Calculated properties

An O atom (bonded to 2 Ga and 1 Zn at 1.85 to 2.00 Å) in amorphous InGaZnO4 (no defects, quench #6) was studied in HSE06 on r2SCAN geometries (remark: such values missed their lab check; a learned potential made the glass), where its oxygen-17 quadrupolar coupling C_Q equals 4.97 MHz.